Computed values

| Crystal | Method | Shortest distance across [Å] | Interface dipole [eV] |
|---|---|---|---|
| Ag(111)/KLaO2(0001) interface | r²SCAN+rVV10 | 3.44 | 2.82 |
| ZrSiSe(001)/BaTiF6(10-10) interface | r²SCAN+rVV10 | 2.73 | 0.220 |
| fcc Co(111)/SrZnO2(001) interface | r²SCAN+rVV10 | 1.97 | 1.72 |
| V(100)/orthorhombic BaTiO3(100) interface | r²SCAN+rVV10 | 1.91 | -0.347 |
| P63/mmc Ta2GaC(0001) on F-43m BN(110) | r²SCAN+rVV10 | 2.10 | -0.177 |
| TiAl3(112)/LiNbO3(11-20) interface | r²SCAN+rVV10 | 1.80 | -0.206 |
| cubic TaN(100)/hexagonal BN(0001) interface | r²SCAN+rVV10 | 2.77 | 0.979 |
| SmRh(110)/Te2O5(10-1) interface, lattice match 3 | r²SCAN+rVV10 | 2.10 | -1.95 |
| AuZn(100)/In6WO12(12-3-1) interface | r²SCAN+rVV10 | 1.93 | -0.0386 |
| P-3m1 TiSe2(0001) on Fm-3m AgBr(111) | r²SCAN+rVV10 | 2.60 | -0.691 |
| Pm-3n Mo3Ga(110) on Pnma Sr3GeO(100) | r²SCAN+rVV10 | 2.18 | 2.04 |
| BaMoO3(110)/Ga2AsP(100) [zincblende (110)] interface | r²SCAN+rVV10 | 1.96 | -1.08 |
| Pm-3m TbHg(100) on I4/mcm BaTe2(101) | r²SCAN+rVV10 | 3.01 | -0.0593 |
| YSi(001)/AlInP2(112) [zincblende (110)] interface | r²SCAN+rVV10 | 2.55 | -1.73 |
| Cu(111)/hexagonal Si3N4(0001) interface | r²SCAN+rVV10 | 2.00 | -0.362 |
| Co2MnSi(110)/MgAl2O4(110) interface | r²SCAN+rVV10 | 1.89 | 0.935 |